We ran DFT (PBEsol) on CsGeFI2 in #6 and found that its mean distance from the F site to its first shell of neighbours is 1.851 Å.